VCoSi (Pnma), -3% biaxial strain in the (100) plane, other dimensions held; CHGNet 0.3.0 (machine-learned potential); ΔE vs. the undeformed cell: 29.32 meV per atom; ⟨σ∥⟩ (tension positive): -15.11 GPa
HfZrSnS6 (P3m1, No. 156), -2% biaxial strain parallel to (0001); PET-OMAD-S+D3(BJ) (machine-learned potential); ΔE vs. the undeformed cell: 8.719 meV per atom; ⟨σ∥⟩ (tension positive): -3.525 GPa
B2 CoFe, -3.6% biaxial strain parallel to (001); MEAM (force field); ΔE vs. the undeformed cell: 11.21 meV per atom; ⟨σ∥⟩ (tension positive): -3.496 GPa
NbHf3O8 (P2/m, No. 10), +1% uniaxial strain parallel to [010]; r²SCAN; ΔE vs. the undeformed cell: 1.310 meV per atom; axial stress under uniaxial loading (tensile positive): 3.491 GPa
B2 NiMn (Pm-3m), +4.5% shear strain between [001] and [110]; PET-OMat-S (machine-learned potential); ΔE vs. the undeformed cell: 7.680 meV per atom; σ_shear: 4.452 GPa
CdGeI6, free-standing 2D crystal, both in-plane lattice constants changed by +1.6%; GGA-PBEsol; ΔE vs. the undeformed cell: 1.750 meV per atom; mean in-plane 2D stress (positive = tensile): 0.339 N/m
CuZr (Cm), +2% biaxial strain in the (010) plane, other dimensions held; EAM (force field) (remark: doubtful: it relaxed to a cell whose proportions differ from the given one's by over 8%); ΔE vs. the undeformed cell: 9.941 meV per atom; ⟨σ∥⟩ (tension positive): 4.300 GPa
ordered W0.6Mo0.4Si2 (Fmmm, No. 69), shear strain of +3.6% between the [100] and [001] directions; CHGNet 0.3.0 (machine-learned potential); ΔE vs. the undeformed cell: 0.610 meV per atom; σ_shear: 0.458 GPa
Hf2ZrSiO8 (I-4m2, No. 119), -1.5% biaxial strain parallel to (001); PET-OMat-S (machine-learned potential); ΔE vs. the undeformed cell: 6.184 meV per atom; ⟨σ∥⟩ (tension positive): -5.458 GPa
AuI (P42/ncm), +4.5% biaxial strain in the (001) plane, other dimensions held; PBE+D3(BJ); ΔE vs. the undeformed cell: 11.50 meV per atom; ⟨σ∥⟩ (tension positive): 1.105 GPa
Si2CGe (P3m1, No. 156), -1.2% uniaxial strain parallel to [0001]; PET-OMat-S (machine-learned potential); ΔE vs. the undeformed cell: 1.476 meV per atom; axial stress under uniaxial loading (tensile positive): -2.505 GPa
W3Al (Immm, No. 71), [001] axis strained by +3.6%, remaining dimensions unchanged; EAM (force field); ΔE vs. the undeformed cell: 24.49 meV per atom; axial stress under uniaxial loading (tensile positive): 13.08 GPa